Computed values

At the transition-state theory on optB88-vdW//r2SCAN+rVV10 level, the reaction SiH3(NiPr2) → SiH3* + NiPr2* (SiH3(NiPr2) = (diisopropylamino)silane) at a full inhibitor layer of butanethiol (bound by BuSH → C4H9S* + ½ H2; 6.1 per nm²) on bare W(110) (1.48 nm² cell, gas at 10 Pa) (remark: not checked against measurements; from a constrained structure, not a true saddle; the final products' energy is unknown; the inhibitors move aside, over an unknown barrier; with estimated vibrations) shows a log10(net TOF / s⁻¹) at 150 °C, without competing reactions of -84.9, a log10(net TOF / s⁻¹) at 250 °C, without competing reactions of -69.0 and a log10(net TOF / s⁻¹) at 350 °C, without competing reactions of -58.2.

At the transition-state theory on ωB97M-V//r2SCAN+rVV10 level, the reaction O-H* + RuCpEt(CO)2 → O-RuEt(CO)2* + CpH (RuCpEt(CO)2 = dicarbonyl(cyclopentadienyl)(ethyl)ruthenium) at a full inhibitor layer of bis(dimethylamino)dimethylsilane (bound by SiMe2(NMe2)2 + H* → SiC4H12N* + C2H7N; 2.1 per nm²) on amorphous SiO₂ with 4.1 OH/nm² (at a gas pressure of 10 Pa, in a 1.45 nm² simulation cell) (remark: not checked against measurements; an unconfirmed saddle; one patch of a glass that a learned potential made; the separated products may be too high; the slab has a lower form; with estimated vibrations) shows a log10(net TOF / s⁻¹) at 150 °C, without competing reactions of -21.0, a log10(net TOF / s⁻¹) at 250 °C, without competing reactions of -17.4 and a log10(net TOF / s⁻¹) at 350 °C, without competing reactions of -14.9.

According to transition-state theory on ωB97M-V//r2SCAN+rVV10, the reaction O-H* + Hf(NMe2)4 → O-Hf(NMe2)3* + HNMe2 (Hf(NMe2)4 = tetrakis(dimethylamido)hafnium) at a full inhibitor layer of 1-octanethiol (bound by OctSH + OH* → C8H17S* + H2O; 4.2 per nm²), less one molecule per cell, on amorphous HfO₂ with 6.7 OH/nm² (at a gas pressure of 10 Pa, in a 1.19 nm² simulation cell) (remark: not checked against measurements; a surface atom is drawn up, over an unknown barrier; an unconfirmed saddle; one patch of a glass that a learned potential made; the separated products may be too high; with estimated vibrations) has a log10(net TOF / s⁻¹) at 150 °C, without competing reactions of -19.0, a log10(net TOF / s⁻¹) at 250 °C, without competing reactions of -16.4 and a log10(net TOF / s⁻¹) at 350 °C, without competing reactions of -14.6.

According to transition-state theory on optB88-vdW//r2SCAN+rVV10, the reaction O-H* + MoCl5 → O-MoCl4* + HCl at a full inhibitor layer of phenylphosphonic acid (bound by PhPO3H2 + OH* → PC6H6O3* + H2O; 3.6 per nm²) on amorphous Al₂O₃ with 7.2 OH/nm² (at a gas pressure of 10 Pa, in a 1.11 nm² simulation cell) (remark: not checked against measurements; a higher saddle may lie on the way; one patch of a glass that a learned potential made; other bonds change too; the slab has a lower form; with estimated vibrations) has a log10(net TOF / s⁻¹) at 250 °C, without competing reactions of -29.1, a log10(net TOF / s⁻¹) at 400 °C, without competing reactions of -23.2 and a log10(net TOF / s⁻¹) at 550 °C, without competing reactions of -19.3.

At the transition-state theory on rev-vdW-DF2//r2SCAN+rVV10 level, the reaction HfCp(OMe)3 → Hf(OMe)3* + C5H5* (HfCp(OMe)3 = (cyclopentadienyl)trimethoxohafnium) at a full inhibitor layer of aniline (bound by aniline → C6H6N* + ½ H2; 5.4 per nm²), less one molecule per cell, on bare Cu(111) (1.48 nm² cell, gas at 10 Pa) (remark: not checked against measurements; from a constrained structure, not a true saddle; the product can fall back, so it assumes a further step that takes 1 s; the top may be a constrained point on the way into the layer; with estimated vibrations) shows a log10(net TOF / s⁻¹) at 150 °C, without competing reactions of -23.7, a log10(net TOF / s⁻¹) at 250 °C, without competing reactions of -21.8 and a log10(net TOF / s⁻¹) at 350 °C, without competing reactions of -20.4.

According to transition-state theory on optB88-vdW//r2SCAN+rVV10, the reaction C3H4F3S* → C3H3F3 + SH* at a full inhibitor layer of CF3C2H4SH (bound by CF3C2H4SH → C3H4SF3* + ½ H2; 5.7 per nm²) on bare ruthenium(0001) (slab cell with a surface area of 1.57 nm²) (remark: r2SCAN+rVV10 missed its lab check on layers' densities and losses; the loss may only thin the layer; with estimated vibrations) has a log10(net TOF / s⁻¹) at 150 °C, without competing reactions of -8.9, a log10(net TOF / s⁻¹) at 250 °C, without competing reactions of -4.7, a log10(net TOF / s⁻¹) at 350 °C, without competing reactions of -1.8 and a log10(net TOF / s⁻¹) at 450 °C, without competing reactions of 0.3.

At the transition-state theory on r2SCAN+rVV10 level, the reaction MoH2(C5H5)* + H2 → MoH3* + CpH on hydroxylated monoclinic ZrO2(-111), with 4.5 bridging OH per nm², carrying the product of O-H* + MoCp2H2 → O-MoH2(C5H5)* + CpH (at a gas pressure of 10 Pa, in a 1.33 nm² simulation cell) (remark: not checked against measurements; the saddle covers only part of the step) shows a log10(net TOF / s⁻¹) at 150 °C, without competing reactions of -12.9, a log10(net TOF / s⁻¹) at 250 °C, without competing reactions of -9.1, a log10(net TOF / s⁻¹) at 350 °C, without competing reactions of -6.5 and a log10(net TOF / s⁻¹) at 450 °C, without competing reactions of -4.6.

According to transition-state theory on optB88-vdW//r2SCAN+rVV10, the reaction C2H3O2* + H2O → AcOH + OH* at a full inhibitor layer of acetic acid (bound by AcOH → C2H3O2* + H*; 3.2 per nm²) on bare TiSi₂ (C54) (001) (at a gas pressure of 10 Pa, in a 1.57 nm² simulation cell) (remark: r2SCAN+rVV10 missed its lab check on layers' densities and losses; includes a rearrangement of the surface; the loss may only thin the layer; the slab has a lower form) has a log10(net TOF / s⁻¹) at 150 °C, without competing reactions of -7.4, a log10(net TOF / s⁻¹) at 250 °C, without competing reactions of -5.0, a log10(net TOF / s⁻¹) at 350 °C, without competing reactions of -3.4 and a log10(net TOF / s⁻¹) at 450 °C, without competing reactions of -2.2.

According to transition-state theory on r2SCAN+rVV10, the reaction O-H* + Ru(EtCp)2 → O-Ru(EtCp)* + EtCpH (Ru(EtCp)2 = bis(ethylcyclopentadienyl)ruthenium) on hydroxylated rutile SnO₂(110) (4.7 terminal and 4.7 bridging OH per nm²) (at a gas pressure of 10 Pa, in a 1.29 nm² simulation cell) (remark: this method missed its lab check on sticking probabilities; an electron probably moves on adsorption; sensitive to the slab's thickness) has a log10(net TOF / s⁻¹) at 150 °C, without competing reactions of -15.0, a log10(net TOF / s⁻¹) at 250 °C, without competing reactions of -12.2, a log10(net TOF / s⁻¹) at 350 °C, without competing reactions of -10.2 and a log10(net TOF / s⁻¹) at 450 °C, without competing reactions of -8.7.

According to transition-state theory on rev-vdW-DF2//r2SCAN+rVV10, the reaction MoCl5 → MoCl4* + Cl* at a full inhibitor layer of 1,3-diisopropylimidazol-2-ylidene (bound by IiPr → C9H15N2* + ½ H2; 1.7 per nm²) on TiN(100) (clean surface) (at a gas pressure of 10 Pa, in a 1.78 nm² simulation cell) (remark: not checked against measurements; its electronic state is in doubt; no saddle was found; the product can fall back, so it assumes a further step that takes 1 s; the products lie above the transition state; with estimated vibrations) has a log10(net TOF / s⁻¹) at 250 °C, without competing reactions of -7.1, a log10(net TOF / s⁻¹) at 400 °C, without competing reactions of -5.5 and a log10(net TOF / s⁻¹) at 550 °C, without competing reactions of -4.5.

At the transition-state theory on r2SCAN+rVV10 level, the reaction MoF6 → MoF4* + F* + F* at a full inhibitor layer of 3-hexyne (bound by hexyne → C6H9* + ½ H2; 3.3 per nm²) on bare Mo(110) (1.54 nm² cell, gas at 10 Pa) (remark: not checked against measurements; from a constrained structure, not a true saddle; other bonds change too; the adsorbed precursor is ionized, so this holds only at about one per cell; the inhibitors move aside, over an unknown barrier; the product can fall back, so it assumes a further step that takes 1 s; the top is only an upper limit; the top may be a constrained point on the way into the layer; with estimated vibrations) shows a log10(net TOF / s⁻¹) at 250 °C, without competing reactions of 3.0, a log10(net TOF / s⁻¹) at 400 °C, without competing reactions of 1.1 and a log10(net TOF / s⁻¹) at 550 °C, without competing reactions of -1.3.

According to transition-state theory on HSE06-D3(BJ)//r2SCAN+rVV10, the reaction Si-H* + Ru(EtCp)2 → Si-Ru(EtCp)* + EtCpH (Ru(EtCp)2 = bis(ethylcyclopentadienyl)ruthenium) at a full inhibitor layer of butanethiol (bound by BuSH + NH2* → C4H9S* + NH3; 3.4 per nm²), less one molecule per cell, on 2×1 reconstruction of Si(100) with one NH₂ and one H coadsorbed on each dimer and NH₂ at the same end of every dimer in a row (at a gas pressure of 10 Pa, in a 1.18 nm² simulation cell) (remark: not checked against measurements; a spectator ligand has slipped on or left its metal; an unconfirmed saddle; crowded by its periodic images; its electronic state is in doubt; the separated products may be too high; with estimated vibrations) has a log10(net TOF / s⁻¹) at 150 °C, without competing reactions of -21.1, a log10(net TOF / s⁻¹) at 250 °C, without competing reactions of -17.7 and a log10(net TOF / s⁻¹) at 350 °C, without competing reactions of -15.3.